Computed values

| Formula | System | Method | Remark | Result |
|---|---|---|---|---|
| freestanding HfO2 membrane with (211) faces and 5 cation layers, derived from the antipolar orthorhombic Pbca polymorph | 10.0 × 5.2 × 5.0 Å cell setting, +3% equibiaxial strain, adsorbate-free | one-shot HSE06 on r2SCAN+rVV10 orbitals and geometries | not checked against measurements; the k-mesh can miss a band edge | bulk-based electron affinity of the surface with the higher vacuum level 2.31 eV; E_vac − E_CBM(bulk) at the face with the lower vacuum level 1.60 eV |
| a free-standing (100) film of 6 cation layers cut from antipolar orthorhombic (Pbca) ZrO2 | indexed on a 10.1 × 5.3 × 5.1 Å cell, at -1.5% biaxial strain, bare | r2SCAN+rVV10 | not checked against measurements; the k-mesh can miss a band edge | E_vac − E_CBM(bulk) averaged over both faces 3.27 eV |
| unsupported (111) nanosheet comprising 2 cationic layers of orthorhombic Pca21-Hf0.5Zr0.5O2 | polar axis: c, ordering: alternate Hf and Zr planes, adsorbates per 45 Å²: 1 OH⁻ on positive face, 1 H⁺ on negative face | one-shot HSE06 on r2SCAN+rVV10 orbitals and geometries | not checked against measurements; sensitive to the arrangement of H; the k-mesh can miss a band edge | depth of the bulk conduction band minimum below the vacuum level of the positive polar face 1.94 eV; electron affinity (EA) based on the bulk conduction band edge, on the face with negative polarisation charge 1.55 eV |